Calculated properties

Crystal  Symmetry  Functional  Mean atomic volume [Å³ per atom]
PdPtS2  I4122  GGA-PBEsol  18